DFT results

formula & space group & case & theory & remark & result \\
\hline
AgYO$_2$ & P6$_3$/mmc & - & DFT (r2SCAN) & - & volume 16.5 Å³/atom \\
Hg$_3$Pb$_3$S$_2$Te$_4$ & P4mm & - & DFT (r2SCAN) & - & reflectance R at λ = 589 nm 55.37 %; refractive index n (λ = 193 nm) 1.128; 193 nm extinction coefficient 1.485 \\
Bi$_2$Cd$_2$RbCs & P4mm & - & PET-MAD-S 1.6 (machine-learned potential) & - & G$_{VRH}$ 9.79 GPa; Young's modulus (Voigt–Reuss–Hill average) 24.54 GPa; elastic stiffness coefficient c$_{11}$ 36.33 GPa; elastic stiffness coefficient c$_{12}$ 5.49 GPa; elastic stiffness coefficient c$_{13}$ 10.79 GPa; elastic stiffness coefficient c$_{33}$ 23.43 GPa \\
SnTi$_2$P & P6$_3$/mmc & - & DFT (r2SCAN) & - & formation energy -0.86 eV per atom \\
YbSb2O4I & P4/mmm & - & DFT (PBEsol) & doubtful: two programs disagree under PBEsol & N(E) within ~0.2 eV of E$_F$ 0.244 states/eV per atom \\
Sn$_2$NaYS$_4$ & P2/m & - & DFT (PBEsol) & - & calculated smallest valence-to-conduction band gap at the same k-point 0.660 eV \\
Hf2Ni3CuAl2 & P3m1 & at 3 GPa & DFT-LDA & - & N(E) within ~0.2 eV of E$_F$ 0.446 states/eV per atom \\
PtHf$_2$Se$_6$ & R$\bar{3}$ & - & r²SCAN+D3(BJ) & - & K$_0$ 33 GPa \\
Tl$_3$AsS$_3$ & R3m & (0001) plane strained biaxially by -1.6% & SevenNet-0 (machine-learned potential) & doubtful: it relaxed to a cell whose proportions differ from the given one's by over 8% & strain energy E$_s$ 0.173 meV/atom; mean in-plane stress σ$_∥$ (positive = tensile) -0.049 GPa \\
Nb$_4$Li$_4$SO$_7$ & Cm & - & DFT (PBEsol) & - & hole eff. mass (directional harmonic avg.) 0.688 mₑ \\
YCuSnS₃ & P2₁/m, #11 & +3% (001) biaxial strain & HLE17 & - & calculated energy gap 1.97 eV \\
HgZnMg$_4$As$_4$ & P3m1 & uniaxial [0001] strain of -3% & DFT (PBEsol) & doubtful: the gap is so narrow that the bands may be crossed or inverted & calculated smallest valence-to-conduction band gap at the same k-point 0.367 eV \\
TlHF$_2$ & R$\bar{3}$m & - & SevenNet-0 (machine-learned potential) & - & G$_{VRH}$ 3.48 GPa; Young's modulus (Voigt–Reuss–Hill average) 9.87 GPa; elastic stiffness coefficient c$_{11}$ 25.28 GPa; elastic stiffness coefficient c$_{12}$ 14.55 GPa; elastic stiffness coefficient c$_{13}$ 17.07 GPa; elastic stiffness coefficient c$_{33}$ 30.57 GPa \\
AlCo$_3$Pt & Imm2 & - & EAM (force field) & doubtful: it relaxed to a cell whose proportions differ from the given one's by over 8% & wavenumber of the lowest-lying optical phonon at the Brillouin zone centre (negative if imaginary) 69.40 cm⁻¹ \\
Al$_2$Cu$_2$SeTe$_3$ & C2 & - & DFT-LDA & - & calculated smallest valence-to-conduction band gap at the same k-point 1.117 eV \\
Cu$_2$Pd$_3$W & P4/mmm & (001) plane strained biaxially by +2% & PET-OMAD-S (machine-learned potential) & - & strain energy E$_s$ 5.845 meV/atom; mean in-plane stress σ$_∥$ (positive = tensile) 3.042 GPa \\